Computed values

formula, case, functional, remark, segregation energy from a substitutional site in bulk CoSi2 (negative if bound) [eV]
Al on a Si site at the Si-terminated CoSi2(111)/N-terminated wurtzite AlN(000-1) coincidence interface, "substitutional on Si (0.6 Å from the interface plane, one solute per 1.10 nm²), 9:13 commensurate cells, misorientation 13.9°, AlN strains 0.7% and 0.7%", r2SCAN meta-GGA, "not checked against measurements; an idealized interface, with no sites tried inside the AlN", -1.00